First-principles data

Compound  Case  Functional  Remark  Result
bare W(110) slab  C atom (in C8H23N4Zr; bonded to 3 H and N; one of 7 alike) of reacted Zr(NMe2)4 (split into C8H23N4Zr (on W) and H (on W)), θ = 0.88 nm⁻²  RPBE ΔSCF on r²SCAN+rVV10 geometries  its lab check passed, but had no case like this; other products may be lower  binding energy E_b of the carbon 1s level with respect to the Fermi energy after calibration to one experimental line 285.43 eV
monolayer MoS2, after adsorbing 2.9 O per nm²  removal of one surface atom as SO2(g), 1.40 nm² cell  HSE06//r²SCAN+rVV10  not checked against measurements; an upper bound; this coverage is unstable against its neighbours, or a lower structure was missed  removal energy at the easiest site found, with any ligands taken from the surface 0.80 eV
excess Ga atom in non-crystalline Si₂N₂O  q = +2, E_F = E_g/2 above the VBM, average of the lowest-energy sites of all cells  r²SCAN+rVV10 on r²SCAN geometries  not checked against measurements; a learned potential made the glass; the guest binds to a flaw of the glass in some cells; the glass settled further in some cells  incorporation energy with respect to bulk Ga 3.32 eV; solution energy relative to a free gallium atom 0.28 eV
one palladium atom on an unsupported, defect-free monolayer of 1H-WSe₂  where the adatom comes to rest  r²SCAN+rVV10  this method missed its lab check  atom-to-midplane distance of the sheet 2.93 Å
gas-phase dissociation Si(nPr)(OMe)3 → Si(nPr)(OMe)2 + OCH3  -  ωB97M-V//ωB97X-D3(BJ)  not checked against measurements  bond dissociation energy at 0 K 5.27 eV
rutile TiO₂ with 1 Ti replaced by Mg and 1 oxygen vacancy in a supercell of 16 formula units  lowest-energy configuration in the search, zero-stress geometry, symmetry Cm, a ≤ b along the parent rutile axes  DFT (LDA)  the same calculation in r2SCAN+rVV10 missed its lab check; undoped rutile TiO2 comes out much too soft  soft-mode frequency ω_s in the a direction 70 1/cm; soft-mode frequency along the b axis 70 1/cm; soft phonon frequency for polarization along c 64 1/cm; soft-mode fraction of the ionic dielectric tensor component ε_ion,aa 0.31; soft-mode share of the b-axis lattice permittivity 0.31; fraction of the c-axis ionic permittivity due to the soft mode 0.52
Co(cyclo[CCHCHCHCH]) adsorbed on Co/Si-terminated CoSi2(110)  -  optB88-vdW//rev-vdW-DF2  the same calculation in rev-vdW-DF2 missed its lab check  formation energy relative to Co(s), CH₄(g) and H₂(g) 4.65 eV
I adlayer on the Si-terminated Mo₃Si(110) surface  1.35 nm² of surface per periodic cell  optB88-vdW//rev-vdW-DF2  not checked against measurements; lies above a mixture of thinner and denser layers in rev-vdW-DF2  mean formation energy per adsorbate at 2.2 per nm², against I2(g) -1.47 eV; mean formation energy per adsorbate at 3.0 per nm², against I2(g) -1.47 eV; mean formation energy per adsorbate at 3.7 per nm², against I2(g) -1.49 eV
the reaction 10/3 RhAl(s) + Rh(Me-amd)(CO)2(g) → 2/3 Al2O3(s) + 2 AlN(s) + 13/3 Rh(s) + 15/4 C(s) + 9/4 CH4(g)  Me-amd: N,N'-dimethylacetamidinate  RPBE//rev-vdW-DF2  this method missed its lab check, putting depositions too far uphill  electronic energy of reaction -5.64 eV; ΔG_rxn (200 °C, each gas at 1 bar) -5.60 eV; ΔG_rxn (300 °C, each gas at 1 bar) -5.56 eV; ΔG_rxn (400 °C, each gas at 1 bar) -5.52 eV
the reaction Ti(C6H6)2* → Ti(cyclo[CCHCHCHCHCH])(C6H6)* + H* on Si-terminated C54-TiSi2(111) precovered with 15.4 Si per nm²  1.82 nm² cell  optB88-vdW//rev-vdW-DF2  the same calculation in rev-vdW-DF2 missed its lab check on clean surfaces' barriers; the barrier may be too high, as the path starts above the reactants' lowest state; the layer is metastable; the barrier may be too low, as DFT didn't follow the whole path  E_TS relative to the gas-phase reactant -0.72 eV
gaseous SO2Cl  name: chlorodioxosulfur  binary-encounter-Bethe (BEB) theory on Hartree-Fock orbitals with an ωB97M-V threshold  not checked against measurements  σ_max (total electron-impact ionization) 7.56 Å²; incident electron energy at maximum ionization cross section 90 eV
Al self-diffusion along the Σ3 (111)[1-10] symmetric tilt grain boundary in fcc Al  -  RPBE  the same calculation in r2SCAN missed its lab check  total activation energy for diffusion along [11̄0] 1.15 eV; total activation energy for diffusion along [112̄] 1.15 eV; activation energy in the easiest direction minus the bulk value -0.09 eV
a-In₂O₃  O atom (of a hydroxyl; neighbours In at 2.15 Å (which has 5 O), In at 2.22 Å (5 O), In at 2.44 Å (6 O); H at 0.967 Å; 0.97 Å from the defect) at interstitial H (charge -1; as a hydroxyl; nearest metals In at 2.5 Å, In at 2.5 Å, In at 2.6 Å, In at 2.8 Å and In at 2.8 Å)  r²SCAN ΔSCF  a learned potential made the glass; it may ionize in a larger cell; metals trap two of the electrons, and in HSE06 such forms are almost never as stable as charge +1; includes a lasting rearrangement of the glass; without the cell's charged background, about 0.2 eV higher per unit of positive charge  O 1s binding energy relative to the average for oxygen in the defect-free film 1.30 eV
gas-phase oxidative addition MoCp2 + CH3OH → MoH(CH3O)Cp2  -  ωB97X-D3(BJ)  -  Hirshfeld partial charge on the Mo atom of the first reactant 0.36 e; O–H bond length (reacting bond, second reactant) 0.96 Å; Mayer's bond order for the reacting oxygen-hydrogen bond in the second-listed reactant 0.98; oxygen partial charge in reactant 2 (Hirshfeld scheme) -0.26 e
gaseous CoBr(CO)3  name: bromotricarbonylcobalt  ωB97M-V without VV10//ωB97X-D3(BJ)  not checked against measurements; a ground state's spin is unsure  mean static electronic polarizability ⟨α⟩ 14.2 Å³
Be–Mn pair (neutral atoms, isolated)  lowest electronic state found, interaction energy divided by the bare nuclear Coulomb repulsion  scalar-relativistic r²SCAN  not checked against measurements  φ(r = 0.35 Å) 0.150; φ(r = 0.4 Å) 0.122; φ(r = 0.45 Å) 0.101; φ(r = 0.5 Å) 0.0841; φ(r = 0.6 Å) 0.0586; φ(r = 0.7 Å) 0.0396